First-principles data

## Ru(0001) surface with a 1/4 ML p(2×2) oxygen adlayer in hcp hollow sites, surface Ru atom (bonded to 9 Ru, and to O and C of the adsorbate; 1.2 Å below the adsorbate-free surface's top heavy atom; one of 3 alike) beside intact adsorbed W(CO)6, adsorption density 0.99 nm⁻²
r²SCAN ΔSCF on r²SCAN+rVV10 geometries results
remark: its lab check passed, but had no case like this; at best metastable, as a reacted form is lower
Fermi-referenced Ru 3d5/2 XPS binding energy calibrated to a single measured peak: 279.86 eV
binding energy offset of the ruthenium 3d5/2 photoemission peak from the substrate's own peak: -0.14 eV
initial-state part of BE(Ru 3d5/2) − BE(substrate Ru 3d5/2): -0.14 eV
final-state (screening) contribution to the Ru 3d5/2 binding energy shift from the substrate line: 0.00 eV